First-principles data

LuO8Y3 [Cm] was studied in DFT-PBEsol (remark: doubtful), where its mean electron mass equals 1.29 m_e. Within TASK, AlGaN4Sc2 [P3m1] is found to have a mean electron mass of 0.32 m_e. Ba7CaO8 [P-6m2] was studied in DFT-PBEsol, where its mean electron mass equals 0.58 m_e. Within DFT-PBEsol, AlGaPSb [Cc] (remark: doubtful) is found to have a mean electron mass of 0.31 m_e.